Q: What does HSEsol give for the (110) surface of Pt3Pd2 (I4/mmm) (3.9 Å film)?
A: The E_vac − E_F is 5.67 eV.

Q: What does PBEsol give for MnPdGa2(110) surface (P4/mmm) (slab thickness = 5.9 Å)?
A: The surface energy σ is 1.48 J m-2.

Q: What does r²SCAN give for Ca6ZnGa (I4/mmm)?
A: The N(E) within ~0.2 eV of E_F is 0.715 states/eV per atom.

Q: What does HSE06 give for Ba2Ir3O8 (C2/m) (remark: doubtful: it includes the strain energy of another functional's geometry)?
A: The formation energy is -1.41 eV/atom.

Q: What does PBEsol give for HfGeO4(010) surface (Cmmm) (slab thickness = 13.3 Å)?
A: The surface energy σ is 1.19 J m-2.

Q: What does PBEsol+SOC give for a 2D sheet of CoTeMoO6 (P21212) (layer number N = 1) (remark: not the ground state)?
A: The total magnetic moment per atom is 0.33 Bohr magnetons per atom.

Task: estimate the M08-SO result for Al substituting for Cu in chalcopyrite CuBSe2 (1 of 10 replaced) (remark: doubtful: the moment doesn't fit the electron count, so bands are partly filled on this k-mesh).
Answer: calculated widest gap in the density of states around E_F 2.413 eV, calculated gap between the highest occupied and lowest unoccupied levels 0.000 eV, total spin moment per cell 1.25 μB and largest atomic spin magnetic moment 0.208 μB

Task: estimate the r²SCAN result for BiMnSe3(010) surface (P21/m) (slab thickness = 5.5 Å).
Answer: N(E) within ~0.2 eV of E_F 0.222 states/eV per atom, spin polarisation of the electronic states near the Fermi level 81.66 % and largest atomic spin magnetic moment 3.665 μB

Q: What does HSE06 give for the (100) surface of Zn2SnSiAs4 (I-42m) (8.5 Å film)?
A: The calculated band-gap energy is 0.66 eV.

Q: What does PBEsol give for a neutral Rh-on-Ir antisite in Ti2IrRh9 (P4/mmm) (48-atom cell)?
A: The N(E) within ~0.4 eV of E_F is 0.914 states/eV per atom.

Task: estimate the LDA result for Hf4Zr4CN (C2/m).
Answer: N(E) within ~0.4 eV of E_F 0.849 states/eV per atom

Q: What does PBEsol give for Ta10IrPd (P-1)?
A: The bulk modulus B_0 is 228 GPa.

Task: estimate the PBEsol result for a sheet of Hf4S7Se.
Answer: CBM depth below vacuum 5.20 eV

Task: estimate the r2SCAN+D3(BJ) result for a 2D sheet of ordered Hf0.75Ti0.25S0.75Se1.25 (Pm) (thickness of 2 layers).
Answer: ionization potential 5.91 eV

Q: What does PET-OMat-S (machine-learned potential) give for MgTl2SiTeSe3 (Cm)?
A: The atomic volume is 30.1 Å3/atom.

Q: What does HISS give for Ti5Zn4Al(110) surface (P4/mmm) (slab thickness = 7.9 Å)?
A: The total magnetic moment per atom is 0.73 Bohr magnetons per atom.